Simulation summary

Task: estimate the DFT-r2SCAN result for Sr2Au4Zn2Ga in I4/mmm, No. 139.
Answer: quadrupole coupling size (Zn) 0.680 MHz, highest NQR line (Zn) 0.204 MHz, field gradient Vzz (Ga) 6.30 ×10²¹ V/m², field gradient's asymmetry (Ga) 0.00, quadrupole coupling size (Ga) 26.1 MHz and highest NQR line (Ga) 13.0 MHz

Task: estimate the DFT-r2SCAN result for La2MnN4 in Pnma.
Answer: magnetisation 0.12 T and spin polarisation at Fermi level 100 %

Q: What does r2SCAN shifted to the HSE06 gap give for LiSb4F13 in I-4?
A: The refractive index at long wavelengths is 1.68, the electronic permittivity is 2.82, the refractive index at 589 nm is 1.71, the birefringence at long wavelengths is 0.028, the birefringence at 589 nm is 0.031 and the Abbe number is 38.

Task: estimate the r2SCAN + spin-orbit coupling result for RbAc2PaS6 in R3, No. 146.
Answer: r2SCAN gap with the coupling 2.06 eV